DFT results

With DFT-HSE06, we obtain for CsIr(SO₄)₂ (space group P1̄) a net magnetization of 0.0 Bohr magnetons per atom. Calculations on W₅CuC₄ (space group P6̄m2) with DFT-r2SCAN yield a net magnetization of 0.0 Bohr magnetons per atom. With DFT-r2SCAN, we obtain for Ti₂SnO₆ (space group P3̄1m) a net magnetization of 0.0 Bohr magnetons per atom. With DFT-r2SCAN, we obtain for BeZnAl₂As₂Te₂ (space group P4̄2₁m) a net magnetization of 0.0 Bohr magnetons per atom.